{"formula": "Nb5Mo3 (110)", "sg": "P4/mmm, no. 123", "case": "6.8 Å film", "xc": "r2SCAN", "surface energy σ [J/m^2]": 2.7}
{"formula": "AgRhF4", "sg": "C2/c", "xc": "PBEsol", "unit-cell edge length a [Å]": 7.237, "unit-cell edge length b [Å]": 11.33, "unit cell dimension c [Å]": 5.338}